Simulation summary

BeInAlSe4 in I-4
functional: r²SCAN
V/N: 24.3 Å^3/atom

HgP2 in Pna2_1, uniaxial strain ∥ [001]: +1.5%, transverse dimensions constant
functional: r2SCAN+D4+SOC
E_strain: 1.577 meV/atom
axial stress under uniaxial loading (tensile positive): 1.482 GPa

Y3LuO in Pm-3m
functional: HSE06
density of states N(E) averaged over approximately EF ± 0.4 eV: 1.000 states/eV per atom
largest normal-mode wavenumber at the simulation cell's Brillouin-zone center: 253.8 1/cm

AgSnGaF6 in P312, (11-20) plane strained biaxially by -2%
functional: LDA
calculated VBM–CBM gap: 2.23 eV

HfV4W in F-43m
functional: PBEsol
lowest ω_opt(Γ) (< 0 if imaginary): 145.4 1/cm

BaAuSn in P6_3/mmc
functional: r2SCAN+SOC
V/N: 31.9 Å^3/atom

Ba6S5Te in C2/m
functional: r²SCAN
calculated density: 4.409 g/cm³
average nearest-neighbor distance ⟨dNN⟩: 3.185 Å
a: 8.011 Å
b-axis length: 13.87 Å
c: 8.000 Å
cell angle beta (conventional cell): 109.5 °

HfPt5Al4 in P4/mmm
functional: SevenNet-0 (machine-learned potential)
V/N: 15.4 Å^3/atom

GaAl3N3Bi in P3m1
functional: r2SCAN+rVV10
V/N: 14.8 Å^3/atom

InAlP2 in P-4m2, +1.5% biaxial strain in the (110) plane
functional: PBEsol on HSE06 bands with spin–orbit coupling
direction-averaged μe at 300 K: 311.3 cm2/V·s
mean electron mobility in the plane of strain at 300 K: 392.7 cm2/V·s
isotropically averaged hole mobility (T = 300 K): 288.7 cm2/V·s
⟨μh⟩ in the strained plane (300 K): 233.3 cm2/V·s
hole mobility μh normal to the plane of strain at 300 K: 399.6 cm2/V·s
experiment: Al0.5In0.5P (alloy, F-43m): electron mobility 400 cm²/(V s) (1e+17 carriers per cm³, 300 K, n-type, Se-doped)

Cs2KRbAu2P2 in Pm
functional: WC
ΔHf: -0.52 eV atom⁻¹

In3P2N in P3m1
functional: PET-OMAD-S (machine-learned potential)
ΔHf: 0.01 eV atom⁻¹